1. Mn2CrI6 (No. 58): r2SCAN+U+rVV10 average volume per atom 33.7 Å³/atom
2. Ba2PbTeO6 (No. 12): HSE06 hybrid DFT average volume per atom 16.2 Å³/atom
3. Li3MnPS (I212121): r2SCAN meta-GGA ρ 2.37 g/cm3, energy above the convex hull of competing phases 102 meV atom⁻¹, cohesive energy per atom 3.42 eV/atom
4. Ba3Sb2 (No. 164): r2SCAN+rVV10 ρ 4.95 g/cm3, energy above the convex hull of competing phases 23 meV atom⁻¹, cohesive energy per atom 3.73 eV/atom
5. RbCaCl3 (No. 167): GW (G0W0@r2SCAN) theoretical band gap 8.59 eV
6. BaMnO3 (No. 187): r2SCAN meta-GGA ΔE_f -2.62 eV/atom
7. Cs2KOF (C2/m): r2SCAN meta-GGA average volume per atom 28.3 Å³/atom
8. Zr2TiI6 (No. 164): r2SCAN+rVV10 ρ 5.86 g/cm3, energy above the convex hull of competing phases 29 meV atom⁻¹, cohesive energy per atom 3.82 eV/atom, density of states at the Fermi level 0.09 per eV per atom
9. V3Os (No. 223): DFT (PBE) magnetization M 0.00 Bohr magnetons per atom
10. Cs2Te (No. 136): DFT (PBE) ρ 2.94 g/cm3, energy above the convex hull of competing phases 93 meV atom⁻¹, cohesive energy per atom 2.23 eV/atom; vs expt.: Cs2Te (Pnma): density = 4.3 g/cm³ (pycnometric)
11. Cs2HfO3 (No. 63): r2SCAN meta-GGA magnetization M 0.00 Bohr magnetons per atom
12. LaIF2 (No. 166): r2SCAN+D4 ΔE_f -3.65 eV/atom